When Ti₃V₃C₂N₄ (P3m1) is calculated with GGA-PBEsol (remark: without LO-TO splitting), the highest phonon wavenumber at q = 0 (without LO–TO splitting) is 704 cm-1.
When δ-Al3Ni2 (P-3m1) (+1.5% shear strain between [0001] and [11-20]) is calculated with HSE (remark: without LO-TO splitting), the highest phonon wavenumber at q = 0 (without LO–TO splitting) is 378 cm-1.
When AlB₂PAs₂ (Imm2) (under uniaxial strain of +3.6% in the [010] direction, other dimensions fixed) is calculated with GGA-PBEsol (remark: without LO-TO splitting), the highest phonon wavenumber at q = 0 (without LO–TO splitting) is 651 cm-1.
When SrCaRu₂Ge₂ (P4mm) is calculated with PET-OMAD-S (machine-learned potential) (remark: without LO-TO splitting), the highest phonon wavenumber at q = 0 (without LO–TO splitting) is 260 cm-1.